Computed values

Formula	Space group	Case	Functional	Result
BaSrV4N8	P-31m	neutral missing N atom	r2SCAN	change in net spin moment caused by a single vacancy 0.93 μB
CaMg15Sn16O48	R3	-	r²SCANh	mean atomic volume 11 Å³/atom
Fe4Co5Ge	C2/m	(401) slab	r2SCAN	E_surf 2.6 J m⁻²
Li3La4Bi8	P-4m2	interstitial H	r²SCAN+rVV10	single-atom hydrogen binding energy in the host -0.08 eV; volume change on inserting one H atom 6.2 Å^3; M_tot(host cell + one H atom) − M_tot(host cell) 0.00 μB